{"formula": "clean Pd(111) surface", "case": "O atom (bonded to Ru) of intact adsorbed RuO4, coverage 0.95 × 10¹⁴ cm⁻²", "xc": "RPBE ΔSCF on r²SCAN+rVV10 geometries", "remark": "not checked against measurements; a charge-transfer final state, so the main line may lie higher", "core-level O 1s binding-energy shift (relative to O bonded to Ru in gaseous RuO4, after adding the adsorbate-free surface's work function) [eV]": -5.00}